WC gives tetragonal Sc4FePd in P4/mmm (keeping the Sc4FeCo lattice) a calculated energy gap of 0.00 eV.